Formula	System	Theory	Remark	Energy barrier measured from the isolated adsorbed reactants [eV]
reaction of adsorbed MoH with adsorbed H to give adsorbed Mo and adsorbed H$_2$ on the Si-terminated (110) surface of Mo$_5$Si$_3$	-	RPBE//rev-vdW-DF2	only an estimate, as no saddle converged	0.97
surface step Ir(CH$_2$CHCH$_2$)$_3$* + O* → Ir(CH$_2$CHCH$_2$)$_2$* + CH$_2$CH(CH$_2$)O* on the (111) face of iridium	-	RPBE//rev-vdW-DF2	only an estimate, as no saddle converged	0.53
the reaction acac* + NH3* → Hacac* + NH2* on Ru(10-15)	Hacac: acetylacetone (enol), acac: acetylacetonate	rev-vdW-DF2	this method missed its lab check	0.91
reaction between an adsorbed hydrogen atom and adsorbed Ti(CH$_3$CH(CH$_2$)CH$_3$)Br$_3$ yielding surface-bound TiBr$_3$ and CH$_3$CH(CH$_3$)CH$_3$ on the aluminum-terminated Al$_3$Ti(110) surface	-	optB88-vdW//rev-vdW-DF2	the same calculation in rev-vdW-DF2 missed its lab check	0.81
*MoH$_2$ + *H → *MoH + *H$_2$ over Mo/N-terminated β-phase Mo$_2$N(001)	-	r²SCAN+rVV10//rev-vdW-DF2	the same calculation in rev-vdW-DF2 missed its lab check	0.96
reaction SiF* + H* → HF* + Si* on Si-terminated MnP-type RhSi(011) (axes b < a < c)	-	optB88-vdW//rev-vdW-DF2	the same calculation in rev-vdW-DF2 missed its lab check	1.92
reaction dmap* + H2O* → Hdmap* + OH* on Ni(111)	Hdmap: 1-dimethylamino-2-propanol, dmap: 1-dimethylamino-2-propoxide	optB88-vdW//rev-vdW-DF2	the same calculation in rev-vdW-DF2 missed its lab check	0.44
reaction Mo(CH2CHCH2)Cp(CO)2* + O* → Mo(CH2CHCH2)Cp(CO)* + CO2* on Mo(110)	-	r²SCAN+rVV10//rev-vdW-DF2	the same calculation in rev-vdW-DF2 missed its lab check	1.96